First-principles data

| Crystal | Symmetry | Case | lab value | Method | Remark | Result |
|---|---|---|---|---|---|---|
| Al self-diffusion along the Σ3 (112)[1-10] symmetric tilt grain boundary in fcc Al | - | - | - | RPBE | the same calculation in r2SCAN missed its lab check | activation energy including any defect formation (along [1-10]) 0.83 eV; activation energy including any defect formation (along [11-1]) 0.95 eV; activation energy in the easiest direction minus the bulk's -0.41 eV |
| alpha-quartz SiO2 | P3221 | B on Si's site, net spin 1 μB at charge 0 and 0 μB at charge -1 | - | DD-r2SCAN | - | mass-weighted displacement ΔQ between the charge states (0/-1) 4.70 amu^½ Å; largest displacement of an atom between the charge states (0/-1) 0.66 Å |
| diamond cubic elemental silicon | - | substitutional Be atom, global-minimum configuration found for each charge state | - | DD-r2SCAN | - | lowest principal value of the elastic dipole (positive if it expands the crystal) (charge -1, Fermi level at the valence band top) -8.6 eV; middle principal value of the elastic dipole (positive if it expands the crystal) (charge -1, Fermi level at the valence band top) -1.7 eV; highest principal value of the elastic dipole (positive if it expands the crystal) (charge -1, Fermi level at the valence band top) -1.7 eV |
| gaseous Al(NEtMe2) | - | name: (ethyldimethylamine)aluminium | - | ωB97X-D3(BJ) | - | zero-point energy 4.128 eV |
| gas-phase dissociative ionization e⁻ + HiPr-fmd → iPr-fmd + H⁺ + 2 e⁻ | - | parent molecule: N,N'-diisopropylformamidine | - | r2SCAN-D4//ωB97X-D3(BJ) | - | thermochemical threshold energy at 0 K 17.47 eV |
| gaseous MnI(CO)4⁺ | - | sextet, cation of: tetracarbonyliodomanganese | - | r2SCAN-D4//ωB97X-D3(BJ) | a ground state's spin is unsure | electronic energy of the quartet relative to the sextet -0.66 eV |
| TaN | P-62m | Cl trapped at a vacancy of Ta, the lowest of the inequivalent Ta sites | - | r2SCAN+rVV10 on rescaled r2SCAN geometries | not checked against measurements; the small cell strains the interstitial, raising its energy; includes the vacancy's move to another kind of site | log10 of the vacancies per host atom needed to trap half of the Cl (100 °C) -51.6; log10 of the vacancies per host atom needed to trap half of the Cl (400 °C) -28.7; log10 of the vacancies per host atom needed to trap half of the Cl (800 °C) -18.0 |
| polar orthorhombic (Pca21) HfO2 with Al on 12.5% of the cation sites and compensating vacancies on 3.12% of the O sites, with the dopants filling adjacent cation planes in turn, normal to the polar phase's c axis | - | stress-free, Hf28Al4O62 cell, lowest unconstrained path found for polarization reversal in 32 formula units | - | r2SCAN+rVV10 | - | volume per cation site (at the transition state) 32.96 Å³; calculated band gap (at the transition state) 4.5 eV |
| the reaction Ru(acac)3* + H* → Ru(acac)2* + Hacac* on Ru(0001) precovered with 7.5 H per nm² | - | 1.59 nm² cell, Hacac: acetylacetone (enol), acac: acetylacetonate | - | harmonic transition-state theory on r2SCAN+rVV10//rev-vdW-DF2 | the same calculation in rev-vdW-DF2 missed its lab check on clean surfaces' barriers; the barrier may be too low, as DFT didn't follow the whole path; DFT didn't follow the whole path; may be too fast, as any rise to the separated fragments isn't counted | log10 of the forward rate constant in s⁻¹ (200 °C, per site at unit coverages) -0.3; log10 of the forward rate constant in s⁻¹ (300 °C, per site at unit coverages) 2.1; log10 of the forward rate constant in s⁻¹ (400 °C, per site at unit coverages) 3.7 |
| SiBrCl2 adsorbed on the Si-terminated (112) surface of tetragonal MoSi2 | - | - | - | rev-vdW-DF2 | this method missed its lab check | formation energy (against HCl(g), SiH4(g), HBr(g) and H2(g)) -3.54 eV |
| the gas-phase reaction Ti(OEt)4 → Ti(OEt)3 + OEt | - | - | - | ωB97M-V//PBE0-D3(BJ) | not checked against measurements; unsure, as CCSD(T) disagrees | bond dissociation enthalpy at 298 K 375.5 kJ/mol; Gibbs energy of reaction at 298 K and 1 bar 313 kJ/mol; Gibbs energy of reaction at 500 K and 1 bar 267 kJ/mol; Gibbs energy of reaction at 700 K and 1 bar 221 kJ/mol |
| a-SiOCN (11 at.% H, Si40O40N18C10H14 supercell) | - | reaction Si-O + NH3 → Si-NH2 + H-O of one molecule with one Si-O bond, average of 3 typical bonds | - | PBE0-D3(BJ) on r2SCAN+rVV10 geometries | the same calculation in r2SCAN+rVV10 missed its lab check on reaction energies; the glass is a bond-switching model; at some sites the attacked bond doesn't fully break | reaction energy (from the free gas and the empty glass, negative if favourable) 1.57 eV |
| rs-AlN with 33.3 cation% Lu | - | unstressed, disorder represented by a single Al32Lu16N48 quasirandom cell | - | r2SCAN+rVV10 | - | volume per cation site 20.33 Å³ |
| clean Si(001)-2×1, with its top layer of Ge | - | reaction SiHCl3(g) → SiHCl2* + Cl* (dissociative adsorption; the two halves go to the two atoms of one dimer) at whichever two nearby dimer atoms give the lowest path (bare Ge and bare Ge), 2.36 nm² cell | - | transition-state theory on r2SCAN+rVV10 | this method missed its lab check on barriers | log10 of the rate constant of crossing the barrier in s⁻¹ (from the adsorbed state, 800 °C) 10.0; log10 of the rate constant of crossing the barrier in s⁻¹ (from the adsorbed state, 1000 °C) 10.3 |
| gaseous LuMe2 | - | name: dimethyllutetium | - | ωB97X-D3(BJ) | - | zero-point energy 1.798 eV |
| the reaction CH2CH* → CH2C* + H* on Co/Si-terminated CoSi(100) | - | - | - | rev-vdW-DF2 | this method missed its lab check | activation barrier from the adsorbed reactant 1.19 eV |
| bare NiSi(010), in the setting Pnma, whose b is the shortest axis | - | Cl atom (bonded to B) of intact adsorbed BCl3, coverage 0.89 per nm² | - | r2SCAN on r2SCAN+rVV10 geometries | the thin slab distorts; the surface is metastable, as it has a lower form; at best metastable, as a reacted form is lower | Bader charge of Cl (ground state) -0.71 e; Bader charge of Cl (with the core hole, counting its charge) -0.02 e; adsorbate's gain of Bader electrons with the core hole (which overstates the charge transfer) 0.51 |
| hydroxylated β-Ga2O3(010), with 5.8 terminal OH and 5.8 bridging OH per nm² | - | band of the torsion of OH bonded to Ga (mixed with the skeletal bend at Ga bonded to four O; the lower in wavenumber of 2 such; 3 modes per cell), 1.4 nm² cell | - | rev-vdW-DF2 | not checked against measurements; less sure, as it couples to atoms that were held | infrared intensity (per cell, field normal to the surface) 1.7 km/mol |
| surface step SiF* + H* → HF* + Si* over Si-terminated NbSi2(10-12) | - | - | - | RPBE//rev-vdW-DF2 | - | activation barrier from the separately adsorbed reactants 2.28 eV |
| gaseous AlMe2(SiMe3) | - | name: dimethyl(trimethylsilyl)aluminium | - | ωB97M-V//ωB97X-D3(BJ) | - | change in the cation's energy on relaxing from the neutral's geometry -0.78 eV |
| ZnO:Br (P63mc, [Br] = 2.6×10²¹ cm⁻³, 6.25% of O sites) | - | neutral dopants in a periodic supercell, undoped r2SCAN lattice parameters, without SOC | - | LAK on r2SCAN geometries | the same calculation in HSE06 missed its lab check | optical effective mass along c (undoped host with as many electrons in rigid bands) 0.567 m_e; optical effective mass perpendicular to c (undoped host with as many electrons in rigid bands) 0.586 m_e |
| gaseous CoFCl⁺ | - | quintet, cation of: chlorofluorocobalt | - | ωB97X-D3(BJ) | - | Hirshfeld charge on the Co atom 0.96 e; Hirshfeld charge on the F atom -0.13 e; Hirshfeld charge on the Cl atom 0.17 e; Hirshfeld spin population on the Co atom 3.10; Hirshfeld spin population on the F atom 0.34; Hirshfeld spin population on the Cl atom 0.56 |
| cubic CoSi2 (cobalt disilicide) | Fm-3m | Co–Si vacancy pair | - | DFT-PBEsol | the same calculation in r2SCAN missed its lab check on diffusion in compounds | migration barrier 0.96 eV; activation energy of diffusion, formation plus migration (stoichiometric crystal at 300 °C) 4.01 eV |
| orthorhombic Ni2Si (dinickel silicide) | Pnma | (100) slab, outer planes as cut: Ni/Ni/Si/Si at depths of 0.0/0.6/0.9/1.2 Å, axes: 5.0 × 3.7 × 7.0 Å | Ni2Si (Pnma): work function 4.79 eV (polycrystal) | rev-vdW-DF2 | not checked against measurements | work function 5.0 eV |
| surface-bound Al(C2H5)2Br on aluminum-terminated Al3Ta(110) | - | - | - | rev-vdW-DF2 | some starts fell apart, so it may be short-lived | longest C-C bond length within the adsorbate 1.54 Å |
| cubic Cu (copper) | Fm-3m | atomic Cl_ads on the (100) face, step-site Cl bonded to 2 edge Cu, non-reconstructed (9 -1 1) slab, steps ∥ [011], 11.4 Å terraces, 7.6 Å of step per adsorbate | - | RPBE on rescaled PBEsol geometries | not checked against measurements | energy relative to its best terrace site -0.28 eV |
| N on O's site in amorphous In-Ga-Zn oxide (In:Ga:Zn = 4:2:3) | - | mean over sites | - | HSE06 (relaxed in HSE06) | a learned potential made the glass; not checked against measurements, and a related check on crystals missed | transition level below conduction band (+1/0) 0.78 eV; transition level below conduction band (0/-1) 0.74 eV; transition level above valence band (+1/-1) 1.49 eV; transition level above valence band (+1/0) 1.48 eV; transition level above valence band (0/-1) 1.52 eV |
| reactant-side complex (gas-phase ligand exchange, NbBr5 + Al(CH3)2Cl → NbBr4Cl + Al(CH3)2Br) | - | multiplicity: singlet | - | ωB97X-D3(BJ) | - | Al-Br distance (bond that the reaction forms) 2.65 Å; Al-Br Mayer bond order (bond that the reaction forms) 0.35 |
| HfSiO4 | I41/amd | vacancy of O, charge +1, spin 1/2, about Cs symmetry, nucleus: O with 1 Si at 1.61 Å and 2 Hf at 2.13 to 2.29 Å, 1.61 Å from the atom with the most spin, mean of 2 alike | - | hybrid DFT (HSE06) | this charge is never the stable one | isotropic ¹⁷O hyperfine coupling a -29.9 MHz; axial ¹⁷O hyperfine coupling b (A∥ = a + 2b) -9.26 MHz; quadrupole coupling eQVzz/h of ¹⁷O -3.11 MHz; field-gradient asymmetry η 0.72; net spin on the atom (in its Voronoi cell) 0.054 electrons; net s spin on the atom (in its PAW sphere) 0.004 electrons |
| vacuum-separated HfO2 (111) slab containing 5 cation planes and constructed from the nonpolar orthorhombic structure (space group Pbcn) | - | orientation referred to a 4.9 Å × 5.7 Å × 5.2 Å cell, in-plane strain εxx = εyy = -1.5%, uncovered faces | - | LDA on r2SCAN+rVV10 geometries | not checked against measurements; the film left that phase as it relaxed, and what it became depends on the search | excess energy per surface area (mean of both faces, relative to the equally strained crystal) 1.097 J/m²; energy relative to the bulk monoclinic (P21/c) phase without strain 504.5 meV per cation; magnitude of the difference between its faces' vacuum levels 0.00 eV |
| hydrogenated amorphous silicon carbide (SiC:H) with 42% H (modelled as Si40C44H60) | - | reaction Si-Si + NH3 → Si-NH2 + H-Si of one molecule with one Si-Si bond, at the bond with the lowest transition state found | - | rev-vdW-DF2 on r2SCAN+rVV10 geometries | barely checked against measurements; the glass is a bond-switching model; probably about 0.2 eV too low, to judge by coupled cluster on molecules | activation barrier (from the molecule's lowest state beside the bond) 1.26 eV |
| α-GeSe | Pnma | interstitial N | - | DD-RSH-CAM | a charge may not be stable; a lower state may be missing; this method missed its lab check | transition level above valence band (-1/-3) 1.17 eV; transition level below conduction band (-1/-3) 0.12 eV |